DFT results

Experiment gives undoped WS2 (P63/mmc) a band gap of 1.4 eV (indirect, bulk). We ran rVV10 on Ge(S) in 2H-tungsten(IV) sulfide in P6₃/mmc, no. 194 (1 in 16) and found that its calculated maximum bandgap in the neighbourhood of the Fermi energy is 0.730 eV and its calculated energy separation between the highest filled and lowest empty states is 0.000 eV. When monoclinic Sb₂OSSe in C2/m, no. 12 is calculated with MACE-MPA-0+D3(BJ) (machine-learned potential) (remark: without LO-TO splitting), the highest Γ-point phonon frequency is 536 cm^-1. When In(Al) (15-fold site) in trigonal Nb₃CrAl₂C₂ in P3m1, no. 156 (1 in 8) is calculated with HISS, the density of states N(E) averaged over approximately EF ± 0.4 eV is 0.276 states/eV per atom. We ran PBEsol+U on V(Fe)⁰ in monoclinic LiMgFeO₃ in C2, no. 5 (36-atom cell) and found that its total magnetic moment per cell is 2 Bohr magnetons and its largest atomic spin magnetic moment is 4.294 Bohr magnetons. When Zr substituting for V in VFe4AlSi2 in R-3m (1 in 4) is calculated with hybrid DFT (HSE06), the calculated maximum bandgap in the neighbourhood of the Fermi energy is 1.237 eV and the calculated energy separation between the highest filled and lowest empty states is 0.000 eV. When V(As)⁰ (site 4 of 6) in monoclinic NbMo₃As₆ in Cm, no. 8 (30-atom cell, from the pure elements) is calculated with DFT-PBEsol, the energy of formation is 3.04 eV. When a neutral N interstitial in Ni8Cu3 in C2/m (33-atom cell, Ni-rich) is calculated with N12 (remark: doubtful: it includes the strain energy of another functional's geometry), the energy of formation is 0.39 eV. When orthorhombic InNiO₃ in Pnma, no. 62 is calculated with DFT (r2SCAN), the length of lattice vector a is 5.299 Å, the b is 7.468 Å, the unit-cell parameter c is 5.081 Å, the ρ_calc is 7.317 g/cm³, the mean nearest-neighbour distance is 1.977 Å and the smallest interatomic separation is 1.925 Å. When ZrIr2Zn in Fm-3m is calculated with DFT (r2SCAN), the V/N is 15.6 Å³ per atom. We ran DFT (LDA) on V(Cu)⁰ in tetragonal YCu₂Ga₂ in I4/mmm, no. 139 (25-atom cell, from the pure elements) (remark: doubtful: it includes the strain energy of another functional's geometry) and found that its energy of formation is 1.04 eV. When Ti(Zr) in tetragonal zirconium monosulfide in P4/nmm, no. 129 (1 in 16) is calculated with DFT (r2SCAN), the substitutional energy is 0.53 eV. When tetragonal Ta₅TiFe₂ in P-4m2, no. 115 is calculated with r²SCAN+rVV10, the V/N is 15.7 Å³ per atom.